Computed values

antiperovskite Mn3ZnC in Pm-3m, no spin by PBE => density of states within about 0.4 eV of the Fermi level 1.630 states/eV per atom, energy relative to the ferromagnetic start 233.3 meV per Mn atom
orthorhombic HfTi2SiO8 in Pmmm, under 2.5 GPa by PBEsol => electron effective mass 0.91 electron masses
TaNb3N4 in P-6m2 by PBE => volume 10.7 Å³ per atom
trigonal WMoSSe3 in P3m1 by SevenNet-0 (machine-learned potential) (remark: doubtful: it includes the strain energy of another functional's geometry) => formation energy -0.71 eV per atom